Computed values

3R-MoS2 (No. 160), cobalt atom occupying a molybdenum lattice site (CoMo), in the growth that favours it most by r²SCAN+rVV10 with HSE06 band edges => charge-state -1 formation energy (EF at the VB maximum) 3.41 eV, charge-state -2 formation energy (EF at the VB maximum) 4.37 eV, charge-state -3 formation energy (EF at the VB maximum) 6.33 eV
PtIn6Ge2O9 (Fm-3m), interstitial Ge, in the growth that favours it most by r²SCAN with HSE06 band edges => charge-state +4 formation energy (EF at the VB maximum) 0.08 eV, charge-state +3 formation energy (EF at the VB maximum) 1.20 eV
F6 Li1 Sb1 (No. 148), native fluorine interstitial (F_{i}), in the growth that favours it most by r²SCAN with HSE06 band edges => charge-state +1 formation energy (EF at the VB maximum) 0.72 eV
Sc2GeTe4 (C2/m), Mn on Ge's site, in the growth that favours it most by r²SCAN+rVV10 with HSE06 band edges (remark: Its formation energy is below zero at every Fermi level, so either the crystal takes up this defect in bulk, or a competing phase that would limit it isn't listed) => charge-state 0 formation energy (EF at the VB maximum) -0.16 eV